formula  symmetry  case  theory  remark  result
Ni$_{3}$Lu$_{2}$Si$_{5}$  Ibam, #72  ε_[010] = +1%, uniaxial  r²SCAN  -  DOS within ~0.4 eV of E$_{F}$ 0.257 states/eV per atom
Sn$_{8}$PdRu  I-4c2, #120  -  GGA-PBEsol  -  DOS within ~0.4 eV of E$_{F}$ 0.448 states/eV per atom
Bi$_{3}$Sb$_{3}$Se$_{4}$S$_{2}$  P3m1, #156  under an applied pressure of 4.5 GPa  r²SCAN+D3(BJ)  -  DOS within ~0.4 eV of E$_{F}$ 0.133 states/eV per atom
AlTa$_{3}$C$_{2}$ MAX phase  -  ε_[0001] = -3%, uniaxial  GGA-PBE  -  DOS within ~0.4 eV of E$_{F}$ 0.228 states/eV per atom
ordered Ta$_{0.5}$Nb$_{0.5}$N  P-6, #174  -2.4% biaxial strain parallel to (0001), zero out-of-plane strain  GGA-PBEsol  -  DOS within ~0.4 eV of E$_{F}$ 0.120 states/eV per atom; average in-plane stress (tensile positive) -19.80 GPa
Ta$_{5}$Ge$_{3}$  I4/mcm, #140  -  rSCAN  -  DOS within ~0.4 eV of E$_{F}$ 0.362 states/eV per atom
Ru$_{2}$Ba$_{3}$S$_{7}$  C2/m, #12  under an applied pressure of 1 GPa  r²SCAN  -  DOS within ~0.4 eV of E$_{F}$ 0.695 states/eV per atom
CrMo$_{7}$N$_{8}$  P3m1, #156  -  TPSS  doubtful: the average over energy may be far from the value at the Fermi level itself, and can even change the other way  DOS within ~0.4 eV of E$_{F}$ 0.426 states/eV per atom
PdBi  Cmc2$_{1}$, #36  +1.5% [100] uniaxial strain, lateral dimensions fixed  WC  -  DOS within ~0.4 eV of E$_{F}$ 0.479 states/eV per atom
ordered Hf$_{0.25}$Zr$_{0.75}$Si$_{2}$  C222, #21  -  GGA-PBE  -  DOS within ~0.4 eV of E$_{F}$ 0.343 states/eV per atom
Ti3VSi8  C222  -  DFT-LDA  -  DOS within ~0.4 eV of E$_{F}$ 0.317 states/eV per atom
Bi$_{2}$Fe$_{2}$Rb  I4/mmm, #139  FM ordering  GGA-PBE  -  DOS within ~0.4 eV of E$_{F}$ 0.519 states/eV per atom; spin polarisation near the Fermi level 0.52 %; max. atomic spin moment m$_{s}$ 2.343 Bohr magnetons